Computed values

| Crystal | Symmetry | measured | Method | Result |
|---|---|---|---|---|
| AsCaRu2Si | I4mm, No. 107 | - | linear response in PBEsol | λep 0.36 |
| O3SiSr | P2_12_12_1, No. 19 | O3SiSr (monoclinic, C2/c): density 3.65 g/cm³ | r²SCAN | mass density 3.83 g/cm^3; formation energy with respect to competing phases 45 meV per atom; cohesive energy 6.22 eV atom⁻¹ |